Calculated properties

substitutional P on Si site 1 of plane 5, with 4 Si nearest neighbors, in sample 17 of an amorphous Ti0.50Si0.50 contact to Si
functional: r²SCAN (VASP, unrelaxed, k points: 2)
segregation energy relative to the bulk: -0.29 eV
shift in the Schottky barrier for electrons: -0.959 eV

O/Pt(111) (ε = +2%, 10 L O2 dosed at 450 K)
functional: kinetic Monte Carlo on r²SCAN (VASP)
θO: 0.12 ML

Si jump around site 17 (Si-O-Si bond angles of 142° and 165°) along O-Si⁴⁺-O in Si(001)/SiO2 interface model A
functional: HSE06
migration barrier Em: 1.20 eV

O adsorbed on monolayer Mo on Rh/Os(0001)
functional: r²SCAN (VASP)
E_ads(O) at 1/4 ML: -4.37 eV
adsorption energy of oxygen on increasing the coverage from 1/4 to 1/2 ML: -4.38 eV
differential O adsorption energy from 1/2 to 1 ML: -3.79 eV

O on 2 ML Pd/Pt(111) under +1.2% strain
functional: the mean of r²SCAN and BEEF-vdW
E_ads(O) at 1/4 ML: -1.38 eV
wavenumber of the perpendicular mode of adsorbed O at 1/4 ML: 426 1/cm
energy to exchange the top two layers with adsorbed oxygen: 0.00 eV per atom

oxygen adlayer on a Pd(111) slab strained by +5%
functional: the mean of r²SCAN and BEEF-vdW
E_ads(O) at 1/4 ML: -1.51 eV
adsorption energy of oxygen on increasing the coverage from 1/4 to 1/2 ML: -0.97 eV
wavenumber of the perpendicular mode of adsorbed O at 1/4 ML: 369 1/cm
energy to exchange the top two layers with adsorbed oxygen: 0.00 eV per atom

B hopping along Se(for O)-Si⁴⁺-O at a Si(111)/SiO2 interface, model B (around 27: Si-O-Si 142° and 136°)
functional: HSE06
defect formation energy E_form, taking the atom in crystalline silicon as the reference: 1.02 eV

Cu Σ3(112) with substitutional P at the expanded GB site
functional: r2SCAN
segregation energy per point defect: -0.0900 eV
grain-boundary free volume: 0.929 Å

coincidence site lattice grain boundary in molybdenum (Σ = 17, (530) boundary plane)
functional: LDA (VASP, on a learned potential's structure, mesh ang: 44)
grain boundary energy per unit area: 2.018 J m⁻²

O–Si⁴⁺–O hop of As in a-SiO2 (model D, site 128, θ(Si–O–Si) = 150°, 133°)
functional: HSE06
energy difference for the hop (final minus initial): -1.73 eV

substitutional Sn on Ge site 3, coordinated by 1 Ti, 2 Ge and 1 Si, in atomic layer 1 of the Si0.5Ge0.5/amorphous Ti0.33(Si,Ge)0.67 interface (sample 2)
functional: HSE06 (VASP, unrelaxed, k points: 2, spin orbit: False)
segregation energy relative to the bulk: -0.53 eV
shift in the Schottky barrier for electrons: -0.003 eV

Al for Si in plane 2 (site 1, with 1 Ge and 3 Si as neighbours) at a contact of amorphous Ti0.62(Si,Ge)0.38 on Si0.5Ge0.5, sample 3
functional: r2SCAN
excess volume introduced by the dopant: 0.721 Å^3
energy remaining after the dopant is removed: 0.00054 eV
unsigned residual change in volume following dopant removal: 0.00061 Å^3

B for Si in plane 1 (site 5, with 1 Ti and 4 Si as neighbours) at a contact of amorphous Ti0.50Si0.50 on Si, wide sample 6
functional: HSE06 with spin–orbit coupling
segregation energy relative to the bulk: -0.85 eV
shift in the Schottky barrier for electrons: 0.107 eV

O/Pd(1 ML)/Rh(111) (ε = +2%)
functional: r²SCAN (our DFT code, free layers: 2, k points: 12, layers: 4)
E_ads(O) at 1/4 ML: -1.21 eV

Sb jump along Si(0)-Si(II)-O in model C of the Si(110)–SiO2 interface (entry no. 46, Si-Si distance 2.36 Å, Si-O-Si angle 141°)
functional: HSE06 (CP2K, on relaxed structures, arrangements: 3, test path: True)
migration barrier Em: 0.63 eV

insertion of Sb(NH2) into the H3Si–SiH2CH3 bond
functional: ωB97M-V (PySCF)
insertion activation energy ΔE‡: -6.36 kJ mol⁻¹

substitutional C on Si site 11 (7 Ti and 2 Si neighbors) in the film of the amorphous Ti0.50Si0.50/Si contact (sample 7)
functional: r2SCAN
excess volume introduced by the dopant: -1.07 Å^3
energy remaining after the dopant is removed: 0.0073 eV
unsigned residual change in volume following dopant removal: 2.7 Å^3

oxygen left on a one-atom-thick rhodium overlayer on the (111) face of platinum by an exposure of 30 L to O2 at 200 K
functional: r²SCAN (VASP)
ΔE_ads for the last O atoms to adsorb: -1.77 eV
adsorption energy averaged over all adsorbed O atoms: -2.28 eV

oxygen adlayer on an Al(111) slab strained by -3%
functional: the mean of r²SCAN and BEEF-vdW
E_ads(O) at 1/4 ML: -4.37 eV
adsorption energy of oxygen on increasing the coverage from 1/4 to 1/2 ML: -4.50 eV
differential O adsorption energy from 1/2 to 1 ML: -4.85 eV
work function change at 1/4 ML: 0.06 eV
wavenumber of the perpendicular mode of adsorbed O at 1/4 ML: 404 1/cm
energy to exchange the top two layers with adsorbed oxygen: 0.00 eV per atom

substitutional gallium dopant at the a-Ti0.50(Si,Ge)0.50-on-Si0.5Ge0.5 contact (wide sample 7, atomic layer 3, Si site 1, neighbouring atoms: 3 Ge and 1 Si)
functional: r2SCAN
excess volume introduced by the dopant: 0.219 Å^3
energy remaining after the dopant is removed: 0.0014 eV
unsigned residual change in volume following dopant removal: 0.29 Å^3

S-doped Rh Σ5(210) GB (interstitial site 1)
functional: r²SCAN (VASP, on a learned potential's structure, cutoff ev: 450, grain ang: 14, mesh ang: 32, relaxed ang: 10, semicore: True)
segregation energy per point defect: -2.00 eV

B hopping along Si¹⁺-Si³⁺-O at a Si(001)/SiO2 interface, model A (entry 6: Si-Si 2.38 Å, Si-O-Si 134°) with charge +1
functional: r²SCAN (VASP, relaxed, force limit: 0.035, mesh: 3)
migration barrier Em: 1.22 eV

Ru (10-14) GB (form 2) + tight-site vacancy
functional: LDA (VASP, on a learned potential's structure, mesh ang: 32)
segregation energy per point defect: -2.51 eV
grain boundary energy per unit area: 2.417 J m⁻²

a (11-24) grain boundary in Ru with C in hole 3, in a 4-fold cell
functional: LDA (SIESTA, on a learned potential's structure, single-ζ)
specific resistance: 0.64 fΩ m²